DFT results

- chalcopyrite copper indium selenide: r2SCAN lowest optical-branch frequency at the BZ center (negative for an imaginary mode) 57.93 cm-1, lattice thermal conductivity (κxx + κyy + κzz)/3 at room temperature 7.424 W/m-K, phonon thermal conductivity κph in the plane normal to c at room temperature 7.467 W/m-K, mean phonon thermal conductivity κph at room temperature, excluding phonon-isotope scattering 7.464 W/m-K [experimental value: thermal conductivity 3.7 W/(m K) (chalcopyrite, 300 K), thermal conductivity 0.086 W/(cm K) (273 K)]
- rhombohedral Br2Pb2Te (space group R-3m): r2SCAN+rVV10 lowest optical-branch frequency at the BZ center (negative for an imaginary mode) 41.02 cm-1
- hexagonal tantalum titanium molybdenum phosphide (Ta2Ti2MoP5) (space group P-6m2): PBEsol lowest optical-branch frequency at the BZ center (negative for an imaginary mode) 82.93 cm-1
- orthorhombic cadmium mercury magnesium sulfide (Cd2HgMgS4) (space group Pmm2): MACE-MPA-0 (machine-learned potential) lowest optical-branch frequency at the BZ center (negative for an imaginary mode) 30.98 cm-1
- tetragonal silver manganese indium telluride (AgMn2InTe4) (space group I-42m): MACE-MPA-0+D3(BJ) (machine-learned potential) lowest optical-branch frequency at the BZ center (negative for an imaginary mode) 34.91 cm-1
- zinc-blende magnesium selenide, under biaxial strain of +3% in the (001) plane, other dimensions fixed: r2SCAN lowest optical-branch frequency at the BZ center (negative for an imaginary mode) 245.2 cm-1, direction-averaged optical dielectric constant 4.239, n∞ (orientational average) 2.059, ne − no -0.006 [experimental value: unstrained MgSe (phase not stated): refractive index 2.44 (at 589 nm); unstrained MgSe (rock-salt, Fm-3m): electronic permittivity 5.95]
- MgIrAgAl (space group F-43m): PBEsol lowest optical-branch frequency at the BZ center (negative for an imaginary mode) 114.0 cm-1, electron-phonon coupling constant λ 0.265, average distance an electron travels between collisions at room temperature 18.74 nm
- monoclinic AsBa4BiPb2Sb2 (space group Pm): r2SCAN lowest optical-branch frequency at the BZ center (negative for an imaginary mode) 24.70 cm-1
- monoclinic As3Ge2PPb2 (space group C2): PBEsol lowest optical-branch frequency at the BZ center (negative for an imaginary mode) 18.80 cm-1
- tetragonal hafnium nickel phosphide (HfNi2P2) (space group I4/mmm): PBEsol lowest optical-branch frequency at the BZ center (negative for an imaginary mode) 125.8 cm-1
- monoclinic zinc nitride (ZnN6) (space group P21/c), +1% isotropic strain within the (100) plane: rVV10 lowest optical-branch frequency at the BZ center (negative for an imaginary mode) 30.32 cm-1
- Co8N (space group Fm-3m): SevenNet-0 (machine-learned potential) lowest optical-branch frequency at the BZ center (negative for an imaginary mode) 119.0 cm-1
- rhombohedral intermetallic Co2NiSn2 (space group R3m): PBEsol lowest optical-branch frequency at the BZ center (negative for an imaginary mode) 100.9 cm-1
- rhombohedral Cd3Mg2SSe4 (space group R3m), +0.75% isotropic strain within the (0001) plane: r2SCAN lowest optical-branch frequency at the BZ center (negative for an imaginary mode) 26.66 cm-1, direction-averaged optical dielectric constant 5.342, n∞ (orientational average) 2.311
- rhombohedral KIO3 (space group R3m): LDA lowest optical-branch frequency at the BZ center (negative for an imaginary mode) 103.9 cm-1
- trigonal intermetallic Ru3CuAl2 (space group P3m1): PBEsol lowest optical-branch frequency at the BZ center (negative for an imaginary mode) 50.38 cm-1, phonon-limited in-plane resistivity ρab at room temperature 42.42 μΩ·cm, c-axis electron-phonon resistivity at room temperature 78.41 μΩ·cm, electron-phonon coupling constant λ 0.821, average distance an electron travels between collisions at room temperature 2.370 nm
- rhombohedral Al2In2NSb3 (space group R3m): PBEsol lowest optical-branch frequency at the BZ center (negative for an imaginary mode) -180.2 cm-1
- hexagonal zirconium platinum germanide (ZrPtGe) (space group P63mc): PET-OMat-S (machine-learned potential) lowest optical-branch frequency at the BZ center (negative for an imaginary mode) 76.19 cm-1
- tetragonal intermetallic CaNiZnAl2 (space group I4mm): HSE06 lowest optical-branch frequency at the BZ center (negative for an imaginary mode) 119.8 cm-1
- orthorhombic intermetallic TiNbRu2 (space group Cmcm): PBEsol lowest optical-branch frequency at the BZ center (negative for an imaginary mode) 102.3 cm-1
- orthorhombic intermetallic AgInSn (space group Amm2): PBEsol lowest optical-branch frequency at the BZ center (negative for an imaginary mode) 42.46 cm-1
- γ′-trinickel aluminide (space group Pm-3m), under biaxial strain of +1.6% in the (001) plane, other dimensions fixed: EAM (force field) lowest optical-branch frequency at the BZ center (negative for an imaginary mode) 204.8 cm-1
- tetragonal Cd4SSe2Te (space group P-4m2): LDA lowest optical-branch frequency at the BZ center (negative for an imaginary mode) 31.27 cm-1
- tetragonal AsBi2Ga4Sb (space group I-4): r2SCAN lowest optical-branch frequency at the BZ center (negative for an imaginary mode) 46.71 cm-1